crystal, symmetry, case, theory, remark, result
NaSi13C12H9, P1, -, r²SCAN, -, net magnetic moment 0.00 μB per atom
LiMoO3, P-1, -, r2SCAN+rVV10, -, density 4.81 g/cm³; energy above competing phases 51 meV/atom; cohesive energy 5.46 eV/atom
Sr32Ge8N31H, P1, (1-11) surface, r²SCAN, may be polar, surface energy 0.71 J/m²
hexagonal Ir5Y4, P63/mmc, -, r²SCAN, -, density 11.49 g/cm³; energy above competing phases 184 meV/atom; cohesive energy 6.47 eV/atom; states at Fermi level 0.64 per eV per atom
Lu2TiO5, Cmcm, -, r²SCAN, -, elongation of the equilibrium shape 1.03; flatness of the equilibrium shape 1.38; share of the equilibrium shape on its main form of face 50 %; mean surface energy of the equilibrium shape 0.94 J/m²; formation energy of a 5 nm particle -3.519 eV per atom; sphericity of the equilibrium shape 0.86
Ta2NiRu, Cmcm, (001) surface, r²SCAN, -, work function 4.40 eV
triclinic Ag8In7CmTe12Se4, P1, -, r2SCAN+rVV10, -, density 6.04 g/cm³; energy above competing phases 63 meV/atom; cohesive energy 3.19 eV/atom
orthorhombic InLaN2, Pna21, substitutional Mg impurity at the In site (Mg_In), "r2SCAN, against HSE06's band edges", -, "defect's donor level, below the conduction-band bottom 1.49 eV; defect's acceptor level, above the valence-band top 0.81 eV; defect's deepest level, from the nearer band edge 0.81 eV"
Sr2Pt8As, Amm2, -, r²SCAN, -, formation energy -0.71 eV per atom
hexagonal Ga4Se3S (11-20) surface, P63mc, -, r²SCAN, -, adsorption energy of whole H2 in r2SCAN -0.08 eV
orthorhombic TaUC2 (111) surface, Pnma, -, r²SCAN, -, surface energy 2.44 J/m²
tetragonal NbInO3, P4mm, -, r2SCAN+rVV10, -, shear modulus 34 GPa; Young's modulus 84 GPa
Zr4W3Re5, Amm2, -, r²SCAN, -, net magnetic moment 0.00 μB per atom
monoclinic Si16O31, C2, -, r2SCAN+rVV10, -, density 2.29 g/cm³; energy above competing phases 54 meV/atom; cohesive energy 6.49 eV/atom
tetragonal Cu2Ca2Si, I4/mmm, -, r²SCAN, -, formation energy -0.10 eV per atom
trigonal Ta2Ge3Si (2-1-12) surface, P3112, -, r²SCAN, -, work function 4.37 eV
monoclinic IrBaAs2 (001) surface, P21/m, -, r²SCAN, -, surface energy 0.80 J/m²
Bi2SeCl, R-3m, -, r2SCAN+rVV10, -, density 7.09 g/cm³; energy above competing phases 36 meV/atom; cohesive energy 2.86 eV/atom; states at Fermi level 0.06 per eV per atom
monoclinic B6N5, P21/c, -, r²SCAN, -, net magnetic moment 0.01 μB per atom
cubic Al5Mg19Ba6, F-43m, -, r²SCAN, -, formation energy -0.06 eV per atom
orthorhombic PtMnB (111) surface, Cmcm, -, r²SCAN, -, work function 4.90 eV
monoclinic Sr7Si21N32, Pm, -, r²SCAN, -, bulk modulus 169 GPa
tetragonal Sn2YO3Cl, P4/nmm, -, r2SCAN+rVV10, -, formation energy -2.31 eV per atom
Sc3HfCN4, Cmmm, -, r²SCAN, -, shear modulus 49 GPa; Young's modulus 134 GPa